First-principles data

[MACE-MPA-0 (machine-learned potential)] TaNb₂TiC₃ (R3m): lowest Γ-point phonon frequency excluding acoustic modes (imaginary reported as negative) = 83.64 cm^-1
[PBE] LaYO₃ (P3m1), (11-20) biaxial strain, ε = -3.6%: lowest Γ-point phonon frequency excluding acoustic modes (imaginary reported as negative) = 121.0 cm^-1, one-third of the trace of the high-frequency dielectric tensor = 4.685, orientationally averaged refractive index in the long-wavelength limit = 2.164
[MACE-MPA-0 (machine-learned potential)] InGaNSb (P222₁) (remark: doubtful: it relaxed to a cell whose proportions differ from the given one's by over 8%): lowest Γ-point phonon frequency excluding acoustic modes (imaginary reported as negative) = 26.16 cm^-1
[PBE+D3(BJ)] HfPI (P3m1): lowest Γ-point phonon frequency excluding acoustic modes (imaginary reported as negative) = 80.85 cm^-1
[PET-MAD-S 1.6 (machine-learned potential)] Mg4Cl5F3 (P-43m): lowest Γ-point phonon frequency excluding acoustic modes (imaginary reported as negative) = -196.4 cm^-1
[r2SCAN] HfSn3O8 (C222), on the lattice of HfTi3O8: lowest Γ-point phonon frequency excluding acoustic modes (imaginary reported as negative) = -135.6 cm^-1, one-third of the trace of the high-frequency dielectric tensor = 3.548, orientationally averaged refractive index in the long-wavelength limit = 1.884
[PBE] CsCl-type CoGa, (110) biaxial strain, ε = +2%: lowest Γ-point phonon frequency excluding acoustic modes (imaginary reported as negative) = 193.9 cm^-1
[r2SCAN] PbO, sheet: lowest Γ-point phonon frequency excluding acoustic modes (imaginary reported as negative) = 57.86 cm^-1